Simulation summary

When the gas-phase silylation Ir(EtCp)(chd) + SiH4 → Ir(SiH3)(chd) + EtCpH (EtCpH: 1-ethylcyclopentadiene, chd: 1,3-cyclohexadiene) is calculated with ωB97M-V//ωB97X-D3(BJ), the Eckart tunneling coefficient of the highest-lying transition state at 100 °C is 1, the Eckart tunneling coefficient of the highest-lying transition state at 200 °C is 1, the Eckart tunneling coefficient of the highest-lying transition state at 300 °C is 1 and the Eckart tunneling coefficient of the highest-lying transition state at 400 °C is 1.

When the gas-phase reaction MoCp2 + HOSiH2OSiH2OH → MoH(OSiH2OSiH2OH)Cp2 (second reactant: a molecular model of a pair of neighbouring silanols; surface modeled: silica) is calculated with ωB97M-V//ωB97X-D3(BJ), the κ_Eckart (singlet path, highest TS, 100 °C) is 2.7, the κ_Eckart (singlet path, highest TS, 200 °C) is 1.9, the κ_Eckart (singlet path, highest TS, 300 °C) is 1.5 and the κ_Eckart (singlet path, highest TS, 400 °C) is 1.4.

We ran ωB97M-V//ωB97X-D3(BJ) on the gas-phase reaction MoCl5 + cyclo[OSiH2OSiH2OSiH2] → Mo(OSiH2OSiH2OSiH2Cl)Cl4 (second reactant: a molecular model of a siloxane ring of three Si; surface modeled: silica) and found that its Eckart tunneling coefficient of the highest-lying transition state at 100 °C is 1, its Eckart tunneling coefficient of the highest-lying transition state at 200 °C is 1, its Eckart tunneling coefficient of the highest-lying transition state at 300 °C is 1 and its Eckart tunneling coefficient of the highest-lying transition state at 400 °C is 1.

When the gas-phase reaction Hf(N(CH3)2)4 + Si(NH2)4 → Hf(NHSi(NH2)3)(N(CH3)2)3 + HN(CH3)2 (second reactant: a molecular model of an amino group; surface modeled: silicon nitride) is calculated with ωB97M-V//ωB97X-D3(BJ) (remark: another of the model's groups binds in the highest saddle, which may lie too low), the Eckart tunneling coefficient of the highest-lying transition state at 100 °C is 1, the Eckart tunneling coefficient of the highest-lying transition state at 200 °C is 1, the Eckart tunneling coefficient of the highest-lying transition state at 300 °C is 1 and the Eckart tunneling coefficient of the highest-lying transition state at 400 °C is 1.

When the gas-phase reaction Ti(N(CH3)2)4 + SiH(NH2)3 → TiH(N(CH3)2)3 + Si(NH2)3(N(CH3)2) (second reactant: a molecular model of a hydride on nitride; surface modeled: silicon nitride) is calculated with ωB97M-V//ωB97X-D3(BJ), the Eckart tunneling coefficient of the highest-lying transition state at 100 °C is 1, the Eckart tunneling coefficient of the highest-lying transition state at 200 °C is 1, the Eckart tunneling coefficient of the highest-lying transition state at 300 °C is 1 and the Eckart tunneling coefficient of the highest-lying transition state at 400 °C is 1.

When the gas-phase reaction MoOCl4 + SiH(OSiH3)3 → MoH(O)Cl3 + SiCl(OSiH3)3 (second reactant: a molecular model of a hydride; surface modeled: silica) is calculated with ωB97M-V//ωB97X-D3(BJ), the Eckart tunneling coefficient of the highest-lying transition state at 100 °C is 1, the Eckart tunneling coefficient of the highest-lying transition state at 200 °C is 1, the Eckart tunneling coefficient of the highest-lying transition state at 300 °C is 1 and the Eckart tunneling coefficient of the highest-lying transition state at 400 °C is 1.

When the gas-phase addition of HI to MoO₂Br₂ to form MoO(OH)Br₂I is calculated with ωB97M-V//ωB97X-D3(BJ), the Eckart tunneling coefficient of the highest-lying transition state at 100 °C is 2.3, the Eckart tunneling coefficient of the highest-lying transition state at 200 °C is 1.7, the Eckart tunneling coefficient of the highest-lying transition state at 300 °C is 1.4 and the Eckart tunneling coefficient of the highest-lying transition state at 400 °C is 1.3.

When the gas-phase reaction Zr(N(CH3)2)4 + Si(NH2)4 → Zr(NHSi(NH2)3)(N(CH3)2)3 + HN(CH3)2 (second reactant: a molecular model of an amino group; surface modeled: silicon nitride) is calculated with ωB97M-V//ωB97X-D3(BJ) (remark: another of the model's groups binds in the highest saddle, which may lie too low), the Eckart tunneling coefficient of the highest-lying transition state at 100 °C is 1, the Eckart tunneling coefficient of the highest-lying transition state at 200 °C is 1, the Eckart tunneling coefficient of the highest-lying transition state at 300 °C is 1 and the Eckart tunneling coefficient of the highest-lying transition state at 400 °C is 1.

We ran ωB97M-V//ωB97X-D3(BJ) on the gas-phase silylation NbCl5 + SiH2Cl2 → Nb(SiHCl2)Cl4 + HCl and found that its Eckart tunneling coefficient of the highest-lying transition state at 100 °C is 1.1, its Eckart tunneling coefficient of the highest-lying transition state at 200 °C is 1, its Eckart tunneling coefficient of the highest-lying transition state at 300 °C is 1 and its Eckart tunneling coefficient of the highest-lying transition state at 400 °C is 1.

We ran ωB97M-V//ωB97X-D3(BJ) on the gas-phase ligand exchange MoHCp(CO)3 + AlH3 → MoH2(CO)3 + AlH2Cp and found that its Eckart tunneling coefficient of the highest-lying transition state at 100 °C is 1, its Eckart tunneling coefficient of the highest-lying transition state at 200 °C is 1, its Eckart tunneling coefficient of the highest-lying transition state at 300 °C is 1 and its Eckart tunneling coefficient of the highest-lying transition state at 400 °C is 1.

We ran ωB97M-V//ωB97X-D3(BJ) on the gas-phase proton-transfer reaction MoF₅ + HCl → MoClF₄ + HF and found that its Eckart tunneling coefficient of the highest-lying transition state at 100 °C is 1.4, its Eckart tunneling coefficient of the highest-lying transition state at 200 °C is 1.3, its Eckart tunneling coefficient of the highest-lying transition state at 300 °C is 1.2 and its Eckart tunneling coefficient of the highest-lying transition state at 400 °C is 1.2.

We ran ωB97M-V//ωB97X-D3(BJ) on the gas-phase oxidative addition Rh(Me-amd)(CO)2 + H2 → RhH2(Me-amd)(CO)2 (Me-amd: N,N'-dimethylacetamidinate) and found that its Eckart tunneling coefficient of the highest-lying transition state at 100 °C is 1.1, its Eckart tunneling coefficient of the highest-lying transition state at 200 °C is 1.1, its Eckart tunneling coefficient of the highest-lying transition state at 300 °C is 1 and its Eckart tunneling coefficient of the highest-lying transition state at 400 °C is 1.

When the gas-phase addition of BH₃ to MoOCl₃ to form MoH(BH₂O)Cl₃ is calculated with ωB97M-V//ωB97X-D3(BJ), the Eckart tunneling coefficient of the highest-lying transition state at 100 °C is 1, the Eckart tunneling coefficient of the highest-lying transition state at 200 °C is 1, the Eckart tunneling coefficient of the highest-lying transition state at 300 °C is 1 and the Eckart tunneling coefficient of the highest-lying transition state at 400 °C is 1.

When the gas-phase ligand exchange Mo(CH2CHCH2)Cp(CO)2 + Si2H6 → MoHCp(CO)2 + CH2CHCH2SiH2SiH3 is calculated with ωB97M-V//ωB97X-D3(BJ), the Eckart tunneling coefficient of the highest-lying transition state at 100 °C is 1.1, the Eckart tunneling coefficient of the highest-lying transition state at 200 °C is 1, the Eckart tunneling coefficient of the highest-lying transition state at 300 °C is 1 and the Eckart tunneling coefficient of the highest-lying transition state at 400 °C is 1.

When the gas-phase ligand exchange Ru(CH3)Cp(CO)2 + AlH3 → RuHCp(CO)2 + AlH2(CH3) is calculated with ωB97M-V//ωB97X-D3(BJ), the Eckart tunneling coefficient of the highest-lying transition state at 100 °C is 1.2, the Eckart tunneling coefficient of the highest-lying transition state at 200 °C is 1.1, the Eckart tunneling coefficient of the highest-lying transition state at 300 °C is 1.1 and the Eckart tunneling coefficient of the highest-lying transition state at 400 °C is 1.

We ran ωB97M-V//ωB97X-D3(BJ) on the abstraction reaction Ga(C₂H₅)₃ + H → Ga(CH₃CH)(C₂H₅)₂ + H₂ in the gas phase and found that its Eckart tunneling coefficient of the highest-lying transition state at 100 °C is 3.4, its Eckart tunneling coefficient of the highest-lying transition state at 200 °C is 2.1, its Eckart tunneling coefficient of the highest-lying transition state at 300 °C is 1.7 and its Eckart tunneling coefficient of the highest-lying transition state at 400 °C is 1.5.